{"compound": "Pd₂Sn₃", "space_group": "P6₃/mmc, hexagonal", "system": "(0001) face, 19.5 Å film", "method": "PET-OMat-S (machine-learned potential)", "surface formation energy [J/m^2]": 0.6}